When the (11-20) surface of IrRhNi2Al4 in R-3m (8.3 Å film) is calculated with DFT-PBEsol, the calculated band gap E_g is 0.00 eV.

When the (100) surface of SrNi2ZnF8 in Cmmm (10.2 Å film) is calculated with HSEsol, the calculated band gap E_g is 4.64 eV.

We ran DFT (LDA) on wurtzite SiGe in #186 and found that its calculated band gap E_g is 0.44 eV. In experiments on Si0.5Ge0.5 (alloy, amorphous), the optical gap is 1.43 eV (film, hydrogenated a-Si,Ge:H, about 50 at.% Ge, magnetron sputtered, Tauc plot).

We ran hybrid DFT (HSE06) on a slab cut parallel to the (100) plane of FePt2Ni8 (about 12 Å thick (on the ordered crystal's own axes), with Mn for the outermost Pt) and found that its calculated band gap E_g is 0.00 eV.

When Hf2Zr3Se4Te6 in #8 is calculated with DFT (r2SCAN), the calculated band gap E_g is 0.00 eV.

When the SrPdTe(11-20) surface in #187 (4.6 Å film) is calculated with r2SCAN+SOC, the calculated band gap E_g is 1.36 eV.

We ran hybrid DFT (HSE06) on the Ge3SiC(010) surface in #8 (3.7 Å film) and found that its calculated band gap E_g is 1.12 eV.

When the Ru4FeGa5(110) surface in #123 (6.3 Å film) is calculated with hybrid DFT (HSE06), the calculated band gap E_g is 0.00 eV.

We ran HSE12 on the (10-10) surface of Zr3CoNi2Al3 in P-62m (5.9 Å film) and found that its calculated band gap E_g is 0.00 eV.

We ran LDA (VWN) on a sheet of 2H-VSe2 in P63/mmc (2 layers) and found that its calculated band gap E_g is 0.00 eV.

We ran DFT-PBEsol on Y8FeSb3Se4 in R-3m and found that its calculated band gap E_g is 0.00 eV.

When the B20 manganese monosilicide(001) surface (8.9 Å film) is calculated with DFT (r2SCAN), the calculated band gap E_g is 0.00 eV. As measured, bulk MnSi (P213) has a band gap of 0 eV (a metal, no gap).

When the FeRhCu2(100) surface in #119 (5.5 Å film) is calculated with HSEsol, the calculated band gap E_g is 0.00 eV.

We ran hybrid DFT (HSE06) on the (010) surface of MgY2HfO6 in P21/c (11.3 Å film) and found that its calculated band gap E_g is 4.69 eV.

When the Sc4TiN5(110) surface in #139 (6.6 Å film) is calculated with HSEsol, the calculated band gap E_g is 0.00 eV.

We ran DFT (r2SCAN) on the americium oxychloride(100) surface in #129 (5.9 Å film) (remark: doubtful) and found that its calculated band gap E_g is 0.00 eV.